We ran r²SCAN+rVV10 on Pm-3m ScRh3(100) on P42/nmc HfO2(001) (remark: this method failed a lab check: work of separation) and found that its ideal work of separation (W_sep) is 2.28 J/m^2.
When orthorhombic SrZrO3 (010) grown on monoclinic As2Se3 (010) is calculated with r²SCAN+rVV10, the ideal work of separation (W_sep) is 0.53 J/m^2, the minimum interfacial distance is 2.67 Å and the interface dipole is -1.13 eV.
We ran r²SCAN+rVV10 on hexagonal ScB2 (0001) grown on rhombohedral B13C2 (0001) and found that its ideal work of separation (W_sep) is 4.82 J/m^2, its minimum interfacial distance is 2.30 Å and its contact potential difference is -1.13 eV.
When monoclinic AlGa3N4 (010) [wurtzite (11-20)] grown on cubic FeS2 (100) is calculated with r²SCAN+rVV10, the ideal work of separation (W_sep) is 2.34 J/m^2, the minimum interfacial distance is 2.18 Å and the interface dipole is 0.03 eV.
We ran r²SCAN+rVV10 on the NaTaO3 (001) (orthorhombic perovskite type)/Ta (110) interface (remark: this method failed a lab check: a work of adhesion's change between two substrates) and found that its separation work is 2.08 J/m^2, its work of adhesion Wad (at most 2γ_metal) is 2.08 J/m^2 and its Young–Dupré contact angle is 106 deg.
When R-3m MgAl2Se4(0001) on Pmmm KAuO2(011) is calculated with r²SCAN+rVV10, the ideal work of separation (W_sep) is 0.29 J/m^2, the minimum interfacial distance is 3.35 Å and the interface dipole is 0.04 eV.
We ran r²SCAN+rVV10 on defect chalcopyrite ZnIn2Se4 (100) grown on cubic AlP (110) and found that its ideal work of separation (W_sep) is 0.63 J/m^2, its minimum interfacial distance is 2.37 Å and its interface dipole is 0.71 eV.
When spinel Mg2GeO4 (111) grown on orthorhombic Li2PdO2 (011) is calculated with r²SCAN+rVV10, the ideal work of separation (W_sep) is 2.29 J/m^2, the minimum interfacial distance is 1.82 Å and the interface dipole is -1.28 eV.
We ran r²SCAN+rVV10 on hexagonal NaO (0001) grown on orthorhombic InS (101) and found that its ideal work of separation (W_sep) is 0.97 J/m^2, its minimum interfacial distance is 2.17 Å and its interface dipole is -1.67 eV.
We ran r²SCAN+rVV10 on the MgF2 (110) (rutile type)/TiAl (101) interface (remark: this method failed a lab check: a work of adhesion's change between two substrates) and found that its separation work is 0.74 J/m^2, its work of adhesion Wad (at most 2γ_metal) is 0.74 J/m^2 and its Young–Dupré contact angle is 130 deg.
We ran r²SCAN+rVV10 on I-43m Pd16S7(110) on Fm-3m SnTe(110) (remark: this method failed a lab check: work of separation) and found that its ideal work of separation (W_sep) is 1.78 J/m^2.
We ran r²SCAN+rVV10 on rhombohedral Al2O3 (01-12) grown on orthorhombic Ag2SiO3 (010) and found that its ideal work of separation (W_sep) is 1.11 J/m^2, its minimum interfacial distance is 1.79 Å and its interface dipole is 0.30 eV.